Simulation summary

harmonic transition-state theory on RPBE//rev-vdW-DF2 predicts that scission of CH2N(CH2)CHC* into CH2N(CH)CHC* and H* on the (100) face of the δ phase of Ni2Si terminated by Ni (axes b < a < c) has a log10 of the forward rate constant in s⁻¹ (200 °C) of 4.0, a log10 of the forward rate constant in s⁻¹ (300 °C) of 5.6, a log10 of the forward rate constant in s⁻¹ (400 °C) of 6.7 and a log10 of the backward rate constant in s⁻¹ (300 °C, per site at unit coverages) of 9.8.